Simulation summary

AlPS₂Se₂ (No. 81) was studied in PBE+D3, where its calculated widest gap near the Fermi level equals 1.576 eV and its calculated gap between filled and empty levels equals 1.576 eV.